Simulation summary

r²SCAN run on C15 LuRh2 (Fd-3m) finished: G = 74 GPa, modulus of elasticity = 196 GPa
r2SCAN+rVV10 run on triclinic V9Te8 (P1) finished: G = 31 GPa, modulus of elasticity = 78 GPa
GGA-PBEsol run on monoclinic Ru2PS3 (P21) finished: G = 64 GPa, modulus of elasticity = 174 GPa
r²SCAN run on CoCuBeSi (F-43m) finished: G = 76 GPa, modulus of elasticity = 201 GPa
r²SCAN run on trigonal Al6IrRu2Li3 (P-3m1) finished: G = 66 GPa, modulus of elasticity = 172 GPa
GGA-PBEsol run on cubic Ni2Ti3Si (Fd-3m) finished: G = 68 GPa, modulus of elasticity = 180 GPa
r²SCAN run on tetragonal PtBaSb (I41md) finished: G = 28 GPa, modulus of elasticity = 74 GPa
r2SCAN+rVV10 run on Na2GeS3 (P21/c) finished: G = 13 GPa, modulus of elasticity = 33 GPa
r2SCAN+U run on B-V2O5 finished: G = 65 GPa, modulus of elasticity = 169 GPa
r²SCAN run on orthorhombic W4AgN6 (Pmm2) finished: G = 65 GPa, modulus of elasticity = 176 GPa
r²SCAN run on orthorhombic Ti2BN (Cmcm) finished: G = 164 GPa, modulus of elasticity = 401 GPa
r²SCAN run on Ni3CuZn4 (I4/mmm) finished: G = 65 GPa, modulus of elasticity = 172 GPa
r2SCAN+rVV10 run on YSc2In3Se6 (P63/mcm) finished: G = 27 GPa, modulus of elasticity = 67 GPa
r2SCAN+U run on BaW2O6 (C2/m) finished: G = 32 GPa, modulus of elasticity = 87 GPa
r2SCAN+U run on cubic Re2NiO8 (P213) finished: G = 24 GPa, modulus of elasticity = 63 GPa
r²SCAN run on rhombohedral CaGeB2O6 (R-3) finished: G = 75 GPa, modulus of elasticity = 192 GPa
r2SCAN+rVV10 run on triclinic Ga12Ba32O (P1) finished: G = 9 GPa, modulus of elasticity = 24 GPa
r²SCAN run on monoclinic PdOsRe3Ti5 (Pm) finished: G = 106 GPa, modulus of elasticity = 274 GPa
r2SCAN+rVV10 run on CdSe2O5 (P21/c) finished: G = 10 GPa, modulus of elasticity = 26 GPa
r²SCAN run on Na12V4O15(O2) (Pm) finished: G = 18 GPa, modulus of elasticity = 47 GPa
r2SCAN+rVV10 run on rhombohedral Ba3Ge2O4 (R-3m) finished: G = 35 GPa, modulus of elasticity = 91 GPa
r²SCAN run on Zr6Pd16Zn7 (Fm-3m) finished: G = 44 GPa, modulus of elasticity = 120 GPa
r2SCAN+U+rVV10 run on trigonal NiBa2F6 (P-3m1) finished: G = 41 GPa, modulus of elasticity = 106 GPa
r²SCAN run on tetragonal Cd13PbLi2Se16 (I-42m) finished: G = 14 GPa, modulus of elasticity = 38 GPa